First-principles data

Within HSE, C15H13ClN2O3 (P-1) is found to have a calculated energy band gap of 2.78 eV.
Within r²SCAN, Y2NiGa12 (P4/nbm) is found to have a calculated energy band gap of 0.00 eV.